Computed values

Calculations on a nitrogen interstitial in wurtzite aluminum nitride (lowest-energy configuration for each charge state) with r2SCAN meta-GGA (remark: not checked against measurements) yield a lowest principal value of the force dipole tensor at defect charge q = -1, Fermi level at the top of the valence band (positive when it dilates the crystal) of 5.3 eV, a middle eigenvalue of the elastic dipole tensor, charge state -1, E$_F$ at the valence band maximum (positive for lattice expansion) of 12.7 eV and an elastic dipole tensor, max. principal value (q = -1, E$_F$ at VBM, > 0 for expansion) of 23.5 eV.
With r2SCAN meta-GGA, we obtain for Mg on Zn's site next to interstitial O in InGaZnO4 (space group P2/m) (with its cations ordered, in its lowest form at each charge) (remark: not checked against measurements) a lowest principal value of the force dipole tensor at defect charge q = -2, Fermi level at the top of the valence band (positive when it dilates the crystal) of -2.9 eV, a middle eigenvalue of the elastic dipole tensor, charge state -2, E$_F$ at the valence band maximum (positive for lattice expansion) of 9.6 eV and an elastic dipole tensor, max. principal value (q = -2, E$_F$ at VBM, > 0 for expansion) of 14.5 eV.
Calculations on a manganese interstitial in diamond (carbon) (at the energy minimum of the migration path) with HSE06 hybrid DFT (remark: the same calculation in r2SCAN missed its lab check) yield a lowest eigenvalue of the elastic dipole tensor in charge state 0 (positive for lattice expansion) of 17.6 eV, an intermediate principal elastic dipole component, charge 0 (sign convention: positive = expansive) of 38.2 eV and a largest principal value of the elastic dipole tensor in charge state 0 (positive for lattice expansion) of 81.6 eV.
Calculations on Al on Ti's site next to a vacancy of O in anatase TiO2 (space group I41/amd) (in its lowest form at each charge) with HSE06 hybrid DFT (remark: the supercell may bias an open shell's anisotropy; not checked against measurements) yield a lowest principal value of the force dipole tensor at defect charge q = +2, Fermi level at the top of the valence band (positive when it dilates the crystal) of 1.9 eV, a middle eigenvalue of the elastic dipole tensor, charge state +2, E$_F$ at the valence band maximum (positive for lattice expansion) of 9.5 eV and an elastic dipole tensor, max. principal value (q = +2, E$_F$ at VBM, > 0 for expansion) of 14.5 eV.
Calculations on rhodium on the aluminum site in alpha-alumina (lowest-energy configuration for each charge state) with HSE06 hybrid DFT (remark: not checked against measurements) yield a lowest eigenvalue of the elastic dipole tensor in charge state 0 (positive for lattice expansion) of 8.2 eV, an intermediate principal elastic dipole component, charge 0 (sign convention: positive = expansive) of 8.8 eV and a largest principal value of the elastic dipole tensor in charge state 0 (positive for lattice expansion) of 8.8 eV.
Calculations on ruthenium on the molybdenum site in tetragonal molybdenum disilicide with GGA-PBEsol (remark: not checked against measurements) yield a lowest eigenvalue of the elastic dipole tensor (positive for lattice expansion) of -5.8 eV, a middle principal value of the elastic dipole tensor P$_{ij}$ (positive = expands the crystal) of -1.2 eV and a maximum eigenvalue of the elastic dipole tensor P$_{ij}$ (positive = expansive) of -1.2 eV.
With HSE06 hybrid DFT, we obtain for Nb on Si's site in α-quartz SiO2 (space group P3221) (in its lowest form at each charge) (remark: the supercell may bias an open shell's anisotropy; not checked against measurements) a lowest principal value of the force dipole tensor at defect charge q = -1, Fermi level at the top of the valence band (positive when it dilates the crystal) of 1.0 eV, a middle eigenvalue of the elastic dipole tensor, charge state -1, E$_F$ at the valence band maximum (positive for lattice expansion) of 4.1 eV and an elastic dipole tensor, max. principal value (q = -1, E$_F$ at VBM, > 0 for expansion) of 8.3 eV.
With r2SCAN meta-GGA, we obtain for a silicon-site vacancy next to oxygen on the carbon site in 4H-silicon carbide (space group P6$_3$mc, hexagonal) (lowest-energy configuration for each charge state) (remark: not checked against measurements) a lowest eigenvalue of the elastic dipole tensor in charge state 0 (positive for lattice expansion) of -4.9 eV, an intermediate principal elastic dipole component, charge 0 (sign convention: positive = expansive) of -3.6 eV and a largest principal value of the elastic dipole tensor in charge state 0 (positive for lattice expansion) of 5.7 eV.
With HSE06 hybrid DFT, we obtain for an oxygen-site vacancy next to aluminum on the zirconium site in monoclinic ordered Hf$_{0.5}$Zr$_{0.5}$O$_2$ (space group Pc, monoclinic) (alloy with ordered site occupancies, energetically preferred defect structure taken separately for each charge) (remark: not checked against measurements) a lowest principal value of the force dipole tensor at defect charge q = -1, Fermi level at the top of the valence band (positive when it dilates the crystal) of -14.8 eV, a middle eigenvalue of the elastic dipole tensor, charge state -1, E$_F$ at the valence band maximum (positive for lattice expansion) of -10.7 eV and an elastic dipole tensor, max. principal value (q = -1, E$_F$ at VBM, > 0 for expansion) of 0.3 eV.
Calculations on N on Si's site in beta-Si3N4 (space group P63/m) (in its lowest form at each charge) with DD-r2SCAN (remark: not checked against measurements) yield a lowest principal value of the force dipole tensor at defect charge q = -1, Fermi level at the top of the valence band (positive when it dilates the crystal) of -7.1 eV, a middle eigenvalue of the elastic dipole tensor, charge state -1, E$_F$ at the valence band maximum (positive for lattice expansion) of 7.9 eV and an elastic dipole tensor, max. principal value (q = -1, E$_F$ at VBM, > 0 for expansion) of 8.3 eV.
With r2SCAN meta-GGA, we obtain for sodium on the gallium site in wurtzite gallium nitride (lowest-energy configuration for each charge state) (remark: not checked against measurements) a lowest principal value of the force dipole tensor at defect charge q = -1, Fermi level at the top of the valence band (positive when it dilates the crystal) of 7.1 eV, a middle eigenvalue of the elastic dipole tensor, charge state -1, E$_F$ at the valence band maximum (positive for lattice expansion) of 10.0 eV and an elastic dipole tensor, max. principal value (q = -1, E$_F$ at VBM, > 0 for expansion) of 11.3 eV.
Calculations on a hydrogen interstitial next to oxygen on the phosphorus site in zincblende gallium phosphide (space group F$\bar{4}$3m, cubic) (lowest-energy configuration for each charge state) with r2SCAN meta-GGA (remark: not checked against measurements) yield a lowest principal value of the force dipole tensor at defect charge q = +2, Fermi level at the top of the valence band (positive when it dilates the crystal) of 0.7 eV, a middle eigenvalue of the elastic dipole tensor, charge state +2, E$_F$ at the valence band maximum (positive for lattice expansion) of 6.6 eV and an elastic dipole tensor, max. principal value (q = +2, E$_F$ at VBM, > 0 for expansion) of 8.2 eV.